Calculated properties

PBE+D3(BJ) run on Se (selenium) in C2, #5 finished: lattice constant a = 7.030 angstrom, cell parameter along the b axis = 4.060 angstrom, lattice constant c = 5.136 angstrom, mass per unit volume = 5.368 g/cm3, average distance from each atom to its closest neighbor = 2.445 angstrom, mean nearest-neighbour (NN) distance of selenium for a coordination number of 2 = 2.445 angstrom [experimental value: Se (gray (metallic), hexagonal, P3121): density 4.81 g/cm³ (293 K)]
PBEsol run on K2WCl6 in Fm-3m finished: V/N = 25.2 Å3/atom
PBEsol run on face-centered cubic hafnium finished: density of states within about 0.4 eV of the Fermi energy = 1.402 states/eV per atom
PBEsol run on TaC in P63mc, (11-20) surface, 5.1 Å film (remark: doubtful: it includes the strain energy of another functional's geometry) finished: specific surface energy = 2.32 J m⁻² [experimental value: TaC (phase not stated): mean surface energy 1.29 J/m² (1373 K)]
PBE+D3(BJ) run on As2S3 (arsenic(III) sulfide) in C2/m, #12, V_{As}^{×} (3-fold site), supercell of 30 atoms, under arsenic-rich conditions finished: E_form = 2.17 eV
PBE run on ordered Sn0.25Si0.25Ge0.5 in P-4m2, #115 finished: mass per unit volume = 4.728 g/cm3, average distance from each atom to its closest neighbor = 2.514 angstrom, mean nearest-neighbour (NN) distance of silicon for a coordination number of 4 = 2.472 angstrom, mean nearest-neighbour (NN) distance of tin for a coordination number of 4 = 2.642 angstrom
PW91 run on Ga3As2Sb in Imm2, #44, (010) face, 18.5 Å thick film finished: valence band maximum below the vacuum level = 4.58 eV
PBE run on hcp zinc, (0001) face, 7.4 Å thick film finished: density of states within about 0.2 eV of the Fermi energy = 0.230 states/eV per atom
PET-OMat-S+D3(BJ) (machine-learned potential) run on rock-salt yttrium nitride, (110) face, 20.8 Å thick film finished: specific surface energy = 2.57 J m⁻²
PET-OMAD-S (machine-learned potential) run on rutile tin dioxide in P4_2/mnm, #136, (100) face, 4.8 Å thick film finished: specific surface energy = 1.28 J m⁻²
LDA run on Cu2O (copper(I) oxide) in Pn-3m, #224, (111) face, 5.0 Å thick film finished: conduction band minimum below the vacuum level = 4.89 eV [experimental value: Cu2O (cuprite, Pn-3m): electron affinity 3.1 eV (300 K, approximate)]
PW91 run on ordered Ga0.5Al0.5Sb in Cm, #8, (010) face, 11.2 Å thick film (remark: doubtful: it includes the strain energy of another functional's geometry) finished: specific surface energy = 0.30 J m⁻²
PBE run on RuIr in P-3m1, #164, (10-10) face, 9.4 Å thick film finished: density of states within about 0.2 eV of the Fermi energy = 1.327 states/eV per atom
HSE06@PBE run on AgAlCl4 (silver tetrachloroaluminate) in C2/m, #12, isolated sheet, thickness of 4 layers finished: computed smallest direct gap = 4.667 eV
LDA run on hexagonal gallium telluride in P6_3/mmc, #194, isolated sheet, thickness of 3 layers finished: cleavage energy = 0.15 J m⁻²
r2SCAN run on InGa3Al2Sb6 in P3m1, #156, Hg_{Al} (site 1 of 2), doped with 25% mercury finished: lattice constant a = 4.378 angstrom, lattice constant c = 21.98 angstrom, average of the 4 shortest interatomic distances from the doping site = 2.789 angstrom, ΔV_atom/V_atom = 0.967 %
PET-OMAD-S (machine-learned potential) run on ordered In0.5Ga0.1Al0.4As0.2Sb0.8 in C2, #5 finished: longitudinal wave speed cL in a polycrystal = 3.899 km/s, isotropic aggregate VS = 2.119 km/s, elastic Debye temperature θD = 225.8 K
rev-vdW-DF2 run on MoSSe in P-6m2, #187, with +2% equibiaxial strain applied parallel to (0001) finished: lattice constant a = 3.275 angstrom, lattice constant c = 12.60 angstrom
r2SCAN run on Sc4InN5 in I4/m, Al substituting for In, 1 in 4 finished: lattice constant a = 7.143 angstrom, lattice constant c = 4.513 angstrom, average of the 6 shortest interatomic distances from the doping site = 2.176 angstrom, ΔV_atom/V_atom = -1.743 %
PBE run on chalcopyrite silver indium telluride, (110) face, 9.3 Å thick film finished: specific surface energy = 0.23 J m⁻²
LDA run on SiO2 (silica) in I-4, #82, (110) face, 12.3 Å thick film finished: average distance from each atom to its closest neighbor = 1.600 angstrom, vertical distance between the film's topmost and bottommost nuclei = 11.05 angstrom, minimum nearest-neighbour distance = 1.522 angstrom
HSE06 run on hexagonal indium nitride, (11-20) face, 5.3 Å thick film finished: conduction band minimum below the vacuum level = 4.58 eV [experimental value: InN (P63mc): electron affinity 5.8 eV (approximate value)]
PBE run on Na2Te (sodium telluride) in Pnma, #62, (010) face, 7.2 Å thick film finished: computed E_gap = 1.60 eV
PBE run on ordered Ga0.2Al0.8As in R3m, #160, (11-20) face, 6.1 Å thick film finished: conduction band minimum below the vacuum level = 4.95 eV
PBE run on W2MoN3 in Cm, #8, (010) face, 5.7 Å thick film finished: average distance from each atom to its closest neighbor = 2.092 angstrom, vertical distance between the film's topmost and bottommost nuclei = 4.172 angstrom, minimum nearest-neighbour distance = 2.058 angstrom
r2SCAN run on Sb2AsS2 in C2/m, #12, As_{i}^{×}, 30-atom supercell finished: density of states within about 0.4 eV of the Fermi energy = 0.122 states/eV per atom
r2SCAN run on orthorhombic indium monosulfide in Pnnm, #58, (010) face, 10.7 Å thick film finished: vacuum work function = 4.42 eV
PBE+D3(BJ) run on ordered BiSbSe1.5Te1.5 in Cm, #8, isolated sheet, 1-layer-thick film finished: computed smallest direct gap = 1.120 eV
PBE run on LaYO2H2 in P4/nmm, #129 finished: computed E_gap = 2.46 eV
PBEsol run on thiospinel ZnCo2S4 finished: lattice constant a = 9.485 angstrom
PET-OMat-S (machine-learned potential) run on RhIr3O8 in Cmmm, #65, Rh_{Ir}^{×} (site 2 of 2), vs. pure elements, 24 atoms/cell finished: E_form = -0.23 eV
PBEsol run on TiCoGe in P-62m, #189 (remark: doubtful: it includes the strain energy of another functional's geometry) finished: formation energy per atom = -0.66 eV atom⁻¹